Simulation summary

Task: estimate the HSE result for Sc2P3N7 [P-421m, tetragonal].
Answer: calculated bandgap energy 4.19 eV

Task: estimate the HSE result for Ru2SnGe [P4/mmm].
Answer: calculated bandgap energy 0.00 eV